Calculated properties

At the r²SCAN level, FePd2 (space group Cmmm) shows a magnetic moment of 1.3 μB per atom.

At the r2SCAN+rVV10 level, triclinic Lu2HgSiO6 (space group P-1, No. 2) shows a magnetic moment of 0.0 μB per atom.

At the r²SCAN level, triclinic Y2Si5 (space group P-1, No. 2) shows a magnetic moment of 0.0 μB per atom.

According to r2SCAN+U, monoclinic ZrV2O5 (space group Cc, No. 9) has a magnetic moment of 0.0 μB per atom.

According to r²SCAN, Zn2WO5 (space group P-1) has a magnetic moment of 0.0 μB per atom.

According to r²SCAN, trigonal KSmAg6Sc3NbO12 (space group P312, No. 149) (remark: 4f moments left out) has a magnetic moment of 0.0 μB per atom.

According to r2SCAN+U, tetragonal SrHoCuFeO5 (space group P4mm, No. 99) (remark: 4f moments left out) has a magnetic moment of 0.0 μB per atom.

According to HSEsol, tetragonal MgCd2ZnTe4 (space group I-4, No. 82) has a magnetic moment of 0.0 μB per atom.